Calculations on the neutral point defect V$_{O}$ in tetragonal Cd$_{2}$OTe [I$\bar{4}$2d, No. 122] (simulation box of 32 atoms) with HSE06 hybrid DFT yield a density of states within about 0.4 eV of the Fermi energy of 0.011 states/eV per atom. Calculations on the point defect Hf$_{Lu}$ in cubic Lu$_{4}$NiGa$_{12}$ [Im$\bar{3}$m, No. 229] (substitution level 1/8) with PET-OMat-S (machine-learned potential) yield a substitution energy E$_{sub}$ of 0.70 eV. Calculations on the point defect Ga$_{In}$ in hexagonal Pd$_{2}$InSb [P$\bar{6}$m2, No. 187] (substitution level 1/8) with optB88-vdW yield a density of states within about 0.4 eV of the Fermi energy of 0.492 states/eV per atom. With HSE06 hybrid DFT, we obtain for rhombohedral MnCo$_{3}$ [R$\bar{3}$m, No. 166] a density of states within about 0.4 eV of the Fermi energy of 0.305 states/eV per atom and a spin polarization near E$_{F}$ of -33.40 %. Calculations on Sn substituting for Si in Ge3Si3N8 [P-6] (1 in 6) with HSE06 hybrid DFT yield a calculated widest gap in the density of states around E$_{F}$ of 4.345 eV and a calculated E$_{gap}$ (HOMO-LUMO) of 4.345 eV. Calculations on the point defect As$_{N}$ (next to 4 Ta) in orthorhombic ZrTa$_{2}$N$_{4}$ [Cmcm, No. 63] (x_As = 6.25%) with HSE06 hybrid DFT (remark: doubtful: the cells may differ in a second way, such as a distortion that only some of them made, so their differences needn't come from the stated change) yield a density of states within about 0.4 eV of the Fermi energy of 0.123 states/eV per atom. Calculations on a two-dimensional crystal of trigonal Hf$_{3}$S$_{4}$Se$_{2}$ [P31m, No. 157] (1-layer slab) with rev-vdW-DF2 (remark: doubtful) yield a VBM depth below vacuum of 6.33 eV. With DFT (PBEsol), we obtain for monoclinic K$_{2}$HOCl [P2$_{1}$/m, No. 11] a calculated lowest direct band-gap energy E$_{dir}$ of 3.842 eV. With r²SCAN+SOC, we obtain for orthorhombic Ru$_{3}$CuAl$_{8}$ [Immm, No. 71] (remark: doubtful: it includes the strain energy of another functional's geometry) an enthalpy of formation of -0.57 eV/atom. Calculations on the point defect S$_{N}$ (site 4 of 7) in monoclinic Sc$_{4}$Al$_{3}$N$_{7}$ [Cm, No. 8] (substitution level 1/21) with DFT (PBEsol) (remark: doubtful) yield a substitution energy E$_{sub}$ of 2.04 eV. Calculations on the (10-11) surface of Rh2Co3 [R-3m] (11.2 Å film) with r2SCAN meta-GGA yield an average nearest-neighbor distance ⟨d$_{NN}$⟩ of 2.469 Å, an extent of the slab's atomic coordinates along the surface normal of 10.74 Å and a minimum interatomic distance of 2.353 Å. With r²SCAN+SOC, we obtain for rhombohedral GeSi$_{7}$C$_{7}$Sn [R3m, No. 160] a density of states within about 0.4 eV of the Fermi energy of 0.086 states/eV per atom.